DFT results

Q: What does PET-MAD (a learned potential, unrelaxed) give for a substitutional indium impurity at the amorphous-Ti0.33Si0.67-on-Si contact (sample 1, atomic plane 2, Si site 4, first shell of 1 Ti and 4 Si)?
A: The segregation energy with respect to a bulk site is -0.495 eV.